compound	space group	functional	result
Pd8GaSe2	P-1	r2SCAN meta-GGA	average QTAIM atomic volume of Pd 16.2 Å³; average QTAIM atomic volume of Ga 11.5 Å³; average QTAIM atomic volume of Se 15.9 Å³
rhombohedral Mg7In6	R-3m, no. 166	r2SCAN meta-GGA	average QTAIM atomic volume of Mg 9.4 Å³; average QTAIM atomic volume of In 36.8 Å³
monoclinic K3Pb2NpSe6	C2/m, no. 12	r²SCAN+rVV10	average QTAIM atomic volume of K 21.7 Å³; average QTAIM atomic volume of Pb 25.3 Å³; average QTAIM atomic volume of Np 20.3 Å³; average QTAIM atomic volume of Se 37.7 Å³
trigonal Tl2PdAs2Se6	P-3, no. 147	r²SCAN+rVV10	average QTAIM atomic volume of Tl 29.1 Å³; average QTAIM atomic volume of Pd 15.7 Å³; average QTAIM atomic volume of As 20.4 Å³; average QTAIM atomic volume of Se 28.6 Å³
rhombohedral Ba2Ni2Si	R-3m, no. 166	r²SCAN+rVV10	average QTAIM atomic volume of Ba 38.8 Å³; average QTAIM atomic volume of Ni 16.0 Å³; average QTAIM atomic volume of Si 18.2 Å³
Sr11Ca3	Immm	r2SCAN meta-GGA	average QTAIM atomic volume of Sr 50.8 Å³; average QTAIM atomic volume of Ca 68.2 Å³
monoclinic RbFe2Br6	C2, no. 5	r²SCAN+U+rVV10	average QTAIM atomic volume of Rb 29.7 Å³; average QTAIM atomic volume of Fe 13.6 Å³; average QTAIM atomic volume of Br 40.6 Å³
monoclinic C6H6CuN8O4	P21/c, no. 14	r²SCAN+rVV10	average QTAIM atomic volume of Cu 11.4 Å³; average QTAIM atomic volume of C 7.3 Å³; average QTAIM atomic volume of O 15.7 Å³; average QTAIM atomic volume of N 11.9 Å³; average QTAIM atomic volume of H 5.4 Å³
tetragonal CaRhPdAs2	I-4m2, no. 119	r2SCAN meta-GGA	average QTAIM atomic volume of Ca 13.8 Å³; average QTAIM atomic volume of Rh 19.5 Å³; average QTAIM atomic volume of Pd 18.8 Å³; average QTAIM atomic volume of As 20.2 Å³
monoclinic KZrF5·H2O	P21/c, no. 14	r2SCAN meta-GGA	average QTAIM atomic volume of K 19.2 Å³; average QTAIM atomic volume of Zr 9.4 Å³; average QTAIM atomic volume of O 17.0 Å³; average QTAIM atomic volume of H 1.8 Å³; average QTAIM atomic volume of F 14.7 Å³
cubic Ra2ZrTiO6	Fm-3m, no. 225	r2SCAN meta-GGA	average QTAIM atomic volume of Ra 23.6 Å³; average QTAIM atomic volume of Zr 10.1 Å³; average QTAIM atomic volume of Ti 7.1 Å³; average QTAIM atomic volume of O 13.0 Å³
triclinic Au5In4Ga	P1, no. 1	r2SCAN meta-GGA	average QTAIM atomic volume of Au 23.5 Å³; average QTAIM atomic volume of In 19.0 Å³; average QTAIM atomic volume of Ga 14.9 Å³
Ba2Mg3In4Al	P-4m2	r2SCAN meta-GGA	average QTAIM atomic volume of Ba 30.2 Å³; average QTAIM atomic volume of Mg 10.0 Å³; average QTAIM atomic volume of In 43.0 Å³; average QTAIM atomic volume of Al 24.5 Å³
tetragonal Zr4AuGe	P4/mcc, no. 124	r2SCAN meta-GGA	average QTAIM atomic volume of Zr 19.0 Å³; average QTAIM atomic volume of Au 25.0 Å³; average QTAIM atomic volume of Ge 22.9 Å³
triclinic C24H24Cl6Sb	P-1, no. 2	r²SCAN+rVV10	average QTAIM atomic volume of C 10.0 Å³; average QTAIM atomic volume of Sb 12.1 Å³; average QTAIM atomic volume of H 6.4 Å³; average QTAIM atomic volume of Cl 31.4 Å³
hexagonal YPd2Ga	P63/mmc, no. 194	r2SCAN meta-GGA	average QTAIM atomic volume of Y 15.0 Å³; average QTAIM atomic volume of Pd 21.4 Å³; average QTAIM atomic volume of Ga 16.5 Å³
hexagonal Ni2SnTe	P-6m2, no. 187	r2SCAN meta-GGA	average QTAIM atomic volume of Ni 13.0 Å³; average QTAIM atomic volume of Sn 19.7 Å³; average QTAIM atomic volume of Te 23.9 Å³
monoclinic CsSiTe3	Cc, no. 9	r²SCAN+rVV10	average QTAIM atomic volume of Cs 40.0 Å³; average QTAIM atomic volume of Si 15.8 Å³; average QTAIM atomic volume of Te 44.9 Å³
Ba2Ni2Ge2N	C2/m	r2SCAN meta-GGA	average QTAIM atomic volume of Ba 27.3 Å³; average QTAIM atomic volume of Ni 16.0 Å³; average QTAIM atomic volume of Ge 25.5 Å³; average QTAIM atomic volume of N 13.7 Å³
orthorhombic ThRu2SiC	Cmcm, no. 63	r2SCAN meta-GGA	average QTAIM atomic volume of Th 19.9 Å³; average QTAIM atomic volume of Ru 17.0 Å³; average QTAIM atomic volume of Si 13.7 Å³; average QTAIM atomic volume of C 11.4 Å³
monoclinic La6RuAu2O	P21/c, no. 14	r2SCAN meta-GGA	average QTAIM atomic volume of La 26.6 Å³; average QTAIM atomic volume of Ru 29.1 Å³; average QTAIM atomic volume of Au 37.3 Å³; average QTAIM atomic volume of O 14.5 Å³
Sr2Pd3Ga4Si	P-4m2	r2SCAN meta-GGA	average QTAIM atomic volume of Sr 18.3 Å³; average QTAIM atomic volume of Pd 23.4 Å³; average QTAIM atomic volume of Ga 17.5 Å³; average QTAIM atomic volume of Si 21.3 Å³
orthorhombic LiBaClF2	Cmcm, no. 63	r2SCAN meta-GGA	average QTAIM atomic volume of Li 3.6 Å³; average QTAIM atomic volume of Ba 23.3 Å³; average QTAIM atomic volume of Cl 32.4 Å³; average QTAIM atomic volume of F 15.3 Å³
FrLiCdPo2	I-4m2	r²SCAN+rVV10	average QTAIM atomic volume of Fr 44.4 Å³; average QTAIM atomic volume of Li 4.2 Å³; average QTAIM atomic volume of Cd 25.8 Å³; average QTAIM atomic volume of Po 53.3 Å³